TeO$_{2}$ (110) grown on Nd$_{2}$O$_{2}$S (0001) was studied in r2SCAN+rVV10 with HSE06 band edges (remark: 4f levels left out), where its valence offset (film less substrate) equals -0.81 eV and its conduction offset (film less substrate) equals -0.58 eV.
Sn (100)/AgGaSe$_{2}$ (101) was studied in r2SCAN+rVV10 with HSE06 band edges (remark: this method failed a lab check: a barrier's change between two metals on one substrate), where its electron barrier equals 0.42 eV and its hole barrier equals 0.97 eV.
Within r²SCAN, the Al$_{0.5}$Ga$_{0.5}$As/GaAs(001) heterojunction with an interfacial O_As defect (at a coverage of 0.78 × 10¹⁴ atoms cm⁻²) is found to have a segregation energy (from the interior of GaAs) of -1.05 eV and a segregation energy (from the interior of Al0.5Ga0.5As) of -0.01 eV.
Within r2SCAN+rVV10, Fm-3m Cu(110) on Fm-3m ZrO2(110) (remark: this method failed a lab check: work of separation) is found to have a work of separation of 1.92 J/m².